DFT-HSE06 predicts that As in place of Si at the interface of PtSi(001) on Si(001) (0.84×10¹⁴ per cm²) (remark: a nearly equal site gives another shift; an idealized interface; the same calculation in r2SCAN failed its lab check) has an energy relative to the main interface site (in place of Si, in the interior of Si) of 0.93 eV, an energy relative to the main interface site (in place of Si, in the third atomic layer of Si) of 0.23 eV, an energy relative to the main interface site (in place of Si, in the second atomic layer of Si) of 0.00 eV, an energy relative to the main interface site (in place of Si, in the first atomic layer of Si) of 0.00 eV and an energy relative to the main interface site (in place of Si, in the interior of PtSi) of 1.89 eV.
DFT-r2SCAN predicts that B substituting for Si at the IrSi(001)/Si(111) interface (1.3×10¹⁴ per cm²) (remark: another sort of site lies lower; the contact is strongly strained; an idealized interface; this method failed its lab check) has an energy relative to the main interface site (as an interstitial, in the interior of IrSi) of -0.17 eV and an energy relative to the main interface site (in place of Si, in the interior of IrSi) of 1.51 eV.
DFT-HSE06 gives O in an interstitial site at the interface between NiSi₂(110) and the Si(110) substrate (1.59×10¹⁴ per cm²) (remark: an idealized interface; the same calculation in r2SCAN failed its lab check) an energy relative to the main interface site (as an interstitial, in the interior of Si) of 0.04 eV, an energy relative to the main interface site (as an interstitial, in the interface) of -0.04 eV and an energy relative to the main interface site (as an interstitial, in the interior of NiSi2) of 1.55 eV.
DFT-r2SCAN gives In substituting for Si at the Y₃Si₅(0001)/Si(111) interface (1.3×10¹⁴ per cm²) (remark: a nearly equal site gives another shift; an idealized interface; this method failed its lab check) an energy relative to the main interface site (in place of Si, in the interior of Y3Si5) of -0.06 eV.